## Ga on Ni's site in amorphous Ni55W45, mean over sites
r²SCAN results
remark: not checked against measurements; a learned potential made the glass; some hops end in hardly any well; only 2 sites gave a value; sites were chosen for an easy hop of the host's atom
hopping barrier to a neighbouring vacant Ni site: 0.88 eV